Computed values

crystal; space group; case; functional; specific surface energy [J m-2]
Ta7Nb8PtC16 (tantalum niobium platinum carbide); No. 2; (100)-oriented surface; r2SCAN meta-GGA; 1.78